Calculated properties

Q: What does DFT (PBE) give for ordered In₀.₅Al₀.₅N (#31) ((001) in-plane biaxial strain of +3%, no out-of-plane cell relaxation)?
A: The electron band mass is 0.14 m_0.

Task: estimate the AM05 result for ordered ZnSe₀.₅Te₀.₅ (#156).
Answer: electron band mass 0.09 m_0

Task: estimate the DFT (PBEsol) result for KLuS2 (R-3m) (at 0.5 GPa).
Answer: electron band mass 0.47 m_0

Q: What does GLLB-SC give for ordered Mg₀.₅Zn₀.₅O (#115) ((001) in-plane biaxial strain of +2.4%, no out-of-plane cell relaxation)?
A: The electron band mass is 0.34 m_0.

Task: estimate the DFT-LDA result for a 2D slab of ordered MoSe₀.₅S₁.₅ (uniaxial Δa/a0 = +2.4%, with a the shortest lattice vector).
Answer: electron band mass 0.45 m_0

Q: What does r2SCAN+rVV10 give for SbFeO₃ (#160) (under uniaxial strain of -0.75% in the [0001] direction)?
A: The electron band mass is 2.63 m_0.

Task: estimate the r2SCAN+rVV10 result for SrSnBr₄ (#129).
Answer: electron band mass 0.57 m_0

Task: estimate the DFT (PBEsol) result for GaAlPSb (I212121) (+1.8% shear strain between [100] and [001]).
Answer: electron band mass 0.09 m_0

Experimentally, unstrained TiO2 (anatase, I41/amd) has an electron mass of 1 m_e (single crystal).
Task: estimate the DFT (PBEsol) result for TiO₂(B) (#12) ((001) in-plane biaxial strain of +3%, no out-of-plane cell relaxation).
Answer: electron band mass 2.50 m_0

Task: estimate the PBE+U result for Sn2ZrTiO6 (P4mm).
Answer: electron band mass 0.33 m_0

Q: What does DFT-LDA give for Pb7Bi4Se13 (C2/m) (+1% uniaxial strain along [100])?
A: The electron band mass is 0.12 m_0.

Task: estimate the DFT (PBEsol) result for normal spinel MnGa₂O₄.
Answer: electron band mass 0.27 m_0

Task: estimate the r2SCAN+D3(BJ) result for LiAsO₃ (#160).
Answer: electron band mass 0.41 m_0

Q: What does DFT (PBE) give for SnGe₂STe₂ (#8) (under uniaxial strain of +1% in the [010] direction)?
A: The electron band mass is 0.36 m_0.

As measured, unstrained CuBr (F-43m) has an electron mass of 0.28 m_e.
Task: estimate the DFT (PBEsol) result for γ-CuBr (F-43m) (+2% biaxial strain in the (111) plane, other dimensions held).
Answer: electron band mass 0.11 m_0

Q: What does DFT (PBEsol) give for Zn4Se2STe (Pm) (+1.5% biaxial strain in the (010) plane, other dimensions held)?
A: The electron band mass is 0.10 m_0.